Q: What does r2SCAN give for cubic FeIrCuGa [F-43m, cubic]?
A: The reflectance dip wavelength is 490 nm and the reflectivity at the dip wavelength is 34 %.